| formula | symmetry | system | theory | remark | result |
|---|---|---|---|---|---|
| BN | F-43m | interstitial Si, charge +2, no free-carrier scattering | r2SCAN + T-matrix and Boltzmann transport | this method missed its lab check on dopants that give free carriers; the defect's scattering is probably a little low; rough, as it's largely extrapolated to long waves | κph (T = 300 K, n_def = 1 × 10²¹ cm⁻³) 58.3 W/(m K) |
| 3C-silicon carbide | F-43m | magnesium atom occupying a carbon lattice site (Mg_C), uncharged, Mg shifted off its lattice site, akin to an interstitial next to a vacancy, 1E20 defects per cm³ | HSE06 (partly with r2SCAN force constants) + T-matrix and Boltzmann transport | the same calculation in r2SCAN missed its lab check; may not be converged in the phonon mesh; from a small supercell, whose images affect the defect strongly | lattice thermal conductivity (T = 300 K, boundary mean free path Λb = 20 nm) 24.6 W/(m K); lattice thermal conductivity (T = 300 K, boundary mean free path Λb = 100 nm) 45.5 W/(m K); lattice thermal conductivity (T = 300 K, boundary mean free path Λb = 1000 nm) 73.5 W/(m K) |
| corundum (alumina) | - | vanadium atom occupying an aluminum lattice site, defects of charge +2 at 1 × 10²⁰ cm⁻³, no scattering by free electrons or holes | PBEsol (partly with r2SCAN force constants) + T-matrix and Boltzmann transport | the same calculation in r2SCAN missed its lab check on dopants that give free carriers; the defect's scattering is probably a little low | κL (⊥ c, 300 K) 29.7 W/(m K); κL ∥ c at 300 K 30.2 W/(m K) |
| indium gallium zinc oxide | R3m | iridium atom occupying a zinc lattice site (Ir_Zn), modeled as ordered, 1 x 10^20 defects per cm^3 of charge +3, ignoring phonon scattering by free carriers, mean over all directions | r2SCAN + T-matrix and Boltzmann transport | this method missed its lab check on dopants that give free carriers; the defect's scattering is probably a little low; the real, disordered material conducts heat much less well | LTC at 300 K with the defect modelled solely by changes in interatomic force constants 17.2 W/(m K) |
| diamond cubic Si | Fd-3m | interstitial Ru, neutral, 2 unpaired electrons, 1e20 defects/cm³ | HSE06 (partly with r2SCAN force constants) + T-matrix and Boltzmann transport | the same calculation in r2SCAN missed its lab check; leaves out scattering by the defect's spin or reorientation; from a small supercell, whose images affect the defect strongly | lattice thermal conductivity (T = 300 K, boundary mean free path Λb = 20 nm) 13.2 W/(m K); lattice thermal conductivity (T = 300 K, boundary mean free path Λb = 100 nm) 24.6 W/(m K); lattice thermal conductivity (T = 300 K, boundary mean free path Λb = 1000 nm) 37.2 W/(m K) |
| monoclinic hafnium oxide | - | fluorine interstitial (F_i), q = -1, without scattering by free carriers, defect density 1e20 cm^-3, a < b < c setting | PBEsol (partly with r2SCAN force constants) + T-matrix and Boltzmann transport | the same calculation in r2SCAN missed its lab check on dopants that give free carriers; the defect's scattering is probably a little low; the host's anharmonic force constants fit less well than usual | lattice thermal conductivity κ_lat in the [100] direction at 300 K 10.6 W/(m K); lattice contribution to the thermal conductivity along [010] at 300 K 12.2 W/(m K); κph (⊥ ab, T = 300 K) 9.15 W/(m K) |
| c-indium oxide | - | manganese atom occupying an indium lattice site (Mn_In), In site of C2 symmetry, q = +2, 2 unpaired e⁻, no free-carrier scattering | r2SCAN + T-matrix and Boltzmann transport | this method missed its lab check on dopants that give free carriers; the defect's scattering is probably a little low; leaves out scattering by the defect's spin or reorientation; sensitive to a small gap between the defect's levels | kL (300 K, defect conc. 1e17 cm⁻³) 13.4 W/(m K); lattice thermal conductivity at 300 K for a defect concentration of 1 × 10¹⁸ cm⁻³ 13.4 W/(m K); phonon thermal conductivity at 300 K and a defect density of 1 × 10¹⁹ cm⁻³ 13.2 W/(m K); κL at 300 K with 1 × 10²⁰ defects/cm³ 11.7 W/(m K); κph (T = 300 K, n_def = 1 × 10²¹ cm⁻³) 7.67 W/(m K) |
| zinc-blende indium arsenide | F-43m | aluminum interstitial (Al_i), defects of charge +3 at 1 × 10²⁰ cm⁻³, no scattering by free electrons or holes | PBEsol (partly with r2SCAN force constants) + T-matrix and Boltzmann transport | the same calculation in r2SCAN missed its lab check on dopants that give free carriers; the defect's scattering is probably a little low; the host's gap nearly or wholly closes in this functional | κL (300 K, massless defect, IFC perturbation only) 11.9 W/(m K) |
| cubic gallium arsenide | - | gold interstitial (Au_i), defects of charge +1 at 1 × 10²⁰ cm⁻³, no scattering by free electrons or holes | HSE06 (partly with r2SCAN force constants) + T-matrix and Boltzmann transport | the same calculation in r2SCAN missed its lab check on dopants that give free carriers; the defect's scattering is probably a little low; rough, as an atom is too loosely held to be harmonic | κL (300 K, massless defect, IFC perturbation only) 21.2 W/(m K) |
| zinc-blende ZnTe | - | nitrogen atom occupying a tellurium lattice site (N_Te), defects of charge -1 at 1 × 10²⁰ cm⁻³, no scattering by free electrons or holes | r2SCAN + T-matrix and Boltzmann transport | this method missed its lab check on dopants that give free carriers | LTC at 300 K with the defect modelled solely by its mass difference ΔM 14.8 W/(m K) |
| B4 zinc oxide | - | boron atom occupying an oxygen lattice site (B_O), q = +3, B relaxed into a vacancy–B_i-like complex, phonon–electron scattering omitted, n_def = 1 × 10^20 cm^-3, directional avg. | r2SCAN + T-matrix and Boltzmann transport | this method missed its lab check on dopants that give free carriers | LTC at 300 K with the defect modelled solely by its mass difference ΔM 48.0 W/(m K) |
| wurtzite aluminum nitride | P63mc | zirconium atom occupying an aluminum lattice site (Zr_Al), q = -1, S = 2/2, n_def = 1×10²⁰ cm⁻³, without phonon–carrier scattering, orientational average | r2SCAN + T-matrix and Boltzmann transport | this method missed its lab check on dopants that give free carriers; the defect's scattering is probably a little low; leaves out scattering by the defect's spin or reorientation | LTC at 300 K with the defect modelled solely by changes in interatomic force constants 150 W/(m K) |
| wurtzite BeO | P63mc | interstitial As, charge +3, no free-carrier scattering, 1e20 defects/cm³ | HSE06 (partly with r2SCAN force constants) + T-matrix and Boltzmann transport | the same calculation in r2SCAN missed its lab check on dopants that give free carriers; the defect's scattering is probably a little low | κL (⊥ c, 300 K) 97.0 W/(m K); κL ∥ c at 300 K 98.0 W/(m K) |
| zinc-blende aluminum antimonide | - | magnesium interstitial (Mg_i), defects of charge +2 at 1 × 10²⁰ cm⁻³, no scattering by free electrons or holes | r2SCAN + T-matrix and Boltzmann transport | this method missed its lab check on dopants that give free carriers; the defect's scattering is probably a little low | κL (300 K, massless defect, IFC perturbation only) 38.1 W/(m K) |
| zinc-blende BP | F-43m | interstitial W, neutral, 1e20 defects/cm³ | r2SCAN + T-matrix and Boltzmann transport | this method missed its lab check; rough, as a distortion around the defect is nearly unstable; its structure depends on the supercell's size | κL (300 K, massless defect, IFC perturbation only) 88.4 W/(m K) |
| tetragonal rutile tin dioxide | - | lanthanum atom occupying a tin lattice site (La_Sn), q = -1, defect density 1×10²⁰ cm⁻³, without phonon-carrier scattering, orientational average | PBEsol (partly with r2SCAN force constants) + T-matrix and Boltzmann transport | the same calculation in r2SCAN missed its lab check on dopants that give free carriers | LTC at 300 K with the defect modelled solely by its mass difference ΔM 37.9 W/(m K) |
| wurtzite gallium nitride | P63mc | aluminum interstitial (Al_i), +1 charge state, excluding phonon scattering by free carriers, isotropic average | HSE06 (partly with r2SCAN force constants) + T-matrix and Boltzmann transport | the same calculation in r2SCAN missed its lab check on dopants that give free carriers; the defect's scattering is probably a little low; rough, as an atom is too loosely held to be harmonic | kL (300 K, defect conc. 1e17 cm⁻³) 237 W/(m K); lattice thermal conductivity at 300 K for a defect concentration of 1 × 10¹⁸ cm⁻³ 228 W/(m K); phonon thermal conductivity at 300 K and a defect density of 1 × 10¹⁹ cm⁻³ 185 W/(m K); κL at 300 K with 1 × 10²⁰ defects/cm³ 86.7 W/(m K); κph (T = 300 K, n_def = 1 × 10²¹ cm⁻³) 27.9 W/(m K) |
| β-silicon nitride | - | strontium atom occupying a silicon lattice site (Sr_Si), q = -2, Sr relaxed into a vacancy–Sr_i-like complex, phonon–electron scattering omitted, n_def = 1 × 10^20 cm^-3, directional avg. | PBEsol (partly with r2SCAN force constants) + T-matrix and Boltzmann transport | the same calculation in r2SCAN missed its lab check on dopants that give free carriers; the defect's scattering is probably a little low; this method makes the pure crystal's conductivity far too high | lattice thermal conductivity (T = 300 K, boundary mean free path Λb = 20 nm) 14.1 W/(m K); lattice thermal conductivity (T = 300 K, boundary mean free path Λb = 100 nm) 23.9 W/(m K); lattice thermal conductivity (T = 300 K, boundary mean free path Λb = 1000 nm) 35.9 W/(m K) |
| corundum-type gallium oxide | - | chlorine atom occupying an oxygen lattice site (Cl_O), q = +1, defect density 1×10²⁰ cm⁻³, without phonon-carrier scattering, orientational average | r2SCAN + T-matrix and Boltzmann transport | this method missed its lab check on dopants that give free carriers; the defect's scattering is probably a little low | lattice thermal conductivity (T = 300 K, boundary mean free path Λb = 20 nm) 5.50 W/(m K); lattice thermal conductivity (T = 300 K, boundary mean free path Λb = 100 nm) 8.39 W/(m K); lattice thermal conductivity (T = 300 K, boundary mean free path Λb = 1000 nm) 12.4 W/(m K) |
| C | Fd-3m | Mo on C's site, charge +2, Mo relaxed off the site, no free-carrier scattering, 1e20 defects/cm³ | r2SCAN + T-matrix and Boltzmann transport | this method missed its lab check on dopants that give free carriers | LTC at 300 K with the defect modelled solely by its mass difference ΔM 553 W/(m K); LTC at 300 K with the defect modelled solely by changes in interatomic force constants 696 W/(m K) |
| baddeleyite (zirconia) | - | boron atom occupying a zirconium lattice site (B_Zr), charge -1, off-site B (interstitial–vacancy-like), no free-carrier scattering, 1×10²⁰ cm⁻³, a < b < c | HSE06 (partly with r2SCAN force constants) + T-matrix and Boltzmann transport | the same calculation in r2SCAN missed its lab check on dopants that give free carriers; the defect's scattering is probably a little low; the host's anharmonic force constants fit less well than usual | lattice contribution to the thermal conductivity along [010] at 300 K 9.09 W/(m K) |
| zinc-blende ZnSe | - | silicon atom occupying a zinc lattice site (Si_Zn), q = +2, without phonon-carrier scattering | PBEsol (partly with r2SCAN force constants) + T-matrix and Boltzmann transport | the same calculation in r2SCAN missed its lab check on dopants that give free carriers; the defect's scattering is probably a little low | kL (300 K, defect conc. 1e17 cm⁻³) 18.1 W/(m K); lattice thermal conductivity at 300 K for a defect concentration of 1 × 10¹⁸ cm⁻³ 18.1 W/(m K); phonon thermal conductivity at 300 K and a defect density of 1 × 10¹⁹ cm⁻³ 17.6 W/(m K); κL at 300 K with 1 × 10²⁰ defects/cm³ 14.4 W/(m K); κph (T = 300 K, n_def = 1 × 10²¹ cm⁻³) 7.86 W/(m K) |
| rock-salt magnesium oxide | - | lead atom occupying a magnesium lattice site (Pb_Mg), defects of charge +2 at 1 × 10²⁰ cm⁻³, no scattering by free electrons or holes | r2SCAN + T-matrix and Boltzmann transport | this method missed its lab check on dopants that give free carriers; the defect's scattering is probably a little low | lattice thermal conductivity (T = 300 K, boundary mean free path Λb = 20 nm) 15.5 W/(m K); lattice thermal conductivity (T = 300 K, boundary mean free path Λb = 100 nm) 22.6 W/(m K); lattice thermal conductivity (T = 300 K, boundary mean free path Λb = 1000 nm) 28.2 W/(m K) |
| zinc-blende Ge0.5Si0.5 | - | chromium interstitial (Cr_i), ordered structure, charge state +1, 5 unpaired electrons, free-carrier scattering neglected, defect concentration 1 × 10²⁰ cm⁻³ | PBEsol (partly with r2SCAN force constants) + T-matrix and Boltzmann transport | the same calculation in r2SCAN missed its lab check on dopants that give free carriers; leaves out scattering by the defect's spin or reorientation; the real, disordered material conducts heat much less well | κL (300 K, massless defect, IFC perturbation only) 82.8 W/(m K) |
| zinc-blende InP | F-43m | interstitial Na, charge +1, no free-carrier scattering, 1e20 defects/cm³ | r2SCAN + T-matrix and Boltzmann transport | this method missed its lab check on dopants that give free carriers; the defect's scattering is probably a little low | κL (300 K, massless defect, IFC perturbation only) 36.6 W/(m K) |